1. 4H-SiC (space group P63mc), interstitial Fe, net spin 3 μB at charge +1 and 2 μB at charge 0, in a metastable form at charge +1: HISS mass-weighted displacement ΔQ between charge states +1 and 0 0.91 amu^½ Å, max. atomic displacement, +1/0 0.07 Å
2. monoclinic HfO2 (space group P21/c), Se on O's site, on the O site with 3 Hf neighbours at a mean 2.08 Å, net spin 0 μB at charge 0 and 1 μB at charge -1: HSE mass-weighted displacement ΔQ between charge states 0 and -1 2.34 amu^½ Å, max. atomic displacement, 0/-1 0.18 Å
3. beta-Si$_{3}$N$_{4}$, Re$_{\mathrm{Si}}$, total magnetization (μB): 1 for q = +2, 2 for q = +1: DD-r2SCAN mass-weighted displacement ΔQ between charge states +2 and +1 1.92 amu^½ Å, max. atomic displacement, +2/+1 0.12 Å
4. α-quartz SiO$_{2}$, Si$_{\mathrm{i}}$, net magnetization 0 μB (q = +4), 1 μB (q = +3), metastable geometry for q = +4: DD-r2SCAN (remark: one charge is never the lowest (negative U); an unsure charge correction) mass-weighted displacement ΔQ between charge states +4 and +3 9.60 amu^½ Å, max. atomic displacement, +4/+3 0.74 Å
5. diamond cubic Si (space group Fd-3m), Be$_{\mathrm{i}}$, total magnetization (μB): 0 for q = +2, 1 for q = +1: r²SCAN mass-weighted displacement ΔQ between charge states +2 and +1 3.79 amu^½ Å, max. atomic displacement, +2/+1 1.18 Å
6. wurtzite GaN (space group P63mc), B on Ga's site next to a vacancy of Ga, net spin 2 μB at charge -1 and 1 μB at charge -2: DD-r2SCAN mass-weighted displacement ΔQ between charge states -1 and -2 1.68 amu^½ Å, max. atomic displacement, -1/-2 0.10 Å
7. InGaZnO4 (space group P2/m), Mn on Ga's site, with its cations ordered, net spin 3 μB at charge +1 and 4 μB at charge 0: DD-r2SCAN mass-weighted displacement ΔQ between charge states +1 and 0 3.02 amu^½ Å, max. atomic displacement, +1/0 0.29 Å
8. 2H-AlN, C$_{\mathrm{i}}$, net magnetization 1 μB (q = -1), 0 μB (q = -2), metastable geometry for q = -2: HISS mass-weighted displacement ΔQ between charge states -1 and -2 2.32 amu^½ Å, max. atomic displacement, -1/-2 0.30 Å